Formula	Symmetry	Case	Functional	Result	experiment
(110) tetragonal YSi2 surface	-	13.8 Å slab	DFT-LDA	work function 4.11 eV	YSi2 (phase not stated): work function = 3 eV
In8PAs7	Pmm2	C substituting for As (site 5 of 5), 1 in 14	r²SCAN	substitution energy 3.46 eV	-
Zr8SeS3	Imm2	-	GFN1-xTB (tight binding)	density of states within about 0.4 eV of the Fermi level 2.930 states/eV per atom	-
Mo2VSnS8	P3m1	Bi_Mo (site 1 of 2), substituted fraction x = 1/6	r²SCAN+rVV10	substitution energy 4.54 eV	-
β-Y2Si2O7	C2/m	Na substituting for Y, 1 in 6	GGA-PBEsol	substitution energy 9.49 eV	-
BaSrLaTaO6	Cm	-	HSE	density 6.822 g/cm³; mean distance to the nearest neighbour 2.154 Å; lattice constant a 10.34 Å; lattice constant b 6.035 Å; lattice constant c 6.076 Å; β of the conventional cell 124.7 °	-
ScOCl	Pmmn	two-dimensional crystal, number of layers: 3	r²SCAN+D3(BJ)	ionization energy 8.69 eV	-
Cs3K2AuAs2	-	film, in (11-20) orientation,, slab thickness of about 9 Å, indexed in the ordered cell, Au atoms nearest the surface replaced with In	HISS+SOC	ionization energy 2.53 eV	-